crystal & space group & functional & remark & formation energy per atom [eV atom⁻¹] \\
\hline
intermetallic TiAuGa & F$\bar{4}$3m, #216 & PET-OMat-S (machine-learned potential) & - & -0.4 \\
vanadium indium oxide VInO$_{3}$ & R$\bar{3}$, #148 & GGA-PBEsol & - & -1.9 \\
Mg1 O1 S5 V2 & Cm, #8 & r²SCAN & - & -1.1 \\
zirconium nickel germanide Zr$_{2}$NiGe & P2$_{1}$/m, #11 & N12 & - & -0.8 \\
Mg1 Se1 Te2 Zn2 & P3m1, #156 & GGA-PBEsol & - & -0.6 \\
C1 N2 Nb1 Zr2 & I4mm, #107 & optB88-vdW & doubtful: it includes the strain energy of another functional's geometry & -1.4 \\
intermetallic Zn$_{2}$Al & P$\bar{3}$m1, #164 & HSE06 & doubtful: it includes the strain energy of another functional's geometry & 0.0 \\
Hf2 S1 Se1 Sn1 Te4 & P1, #1 & GGA-PBEsol & doubtful: it includes the strain energy of another functional's geometry & -0.7 \\
C2 Si1 Ti2 V1 & P$\bar{6}$m2, #187 & PET-MAD-S 1.6 (machine-learned potential) & - & -0.9 \\
MnN & P-62m & r²SCAN & - & -0.2 \\
Al2 As5 Ga4 P1 & Pmm2, #25 & PET-MAD-S 1.6 (machine-learned potential) & - & -0.5 \\
barium niobium tin oxide Ba$_{3}$NbSn$_{2}$O$_{9}$ & P$\bar{3}$m1, #164 & optB86b-vdW & doubtful: it includes the strain energy of another functional's geometry & -2.7 \\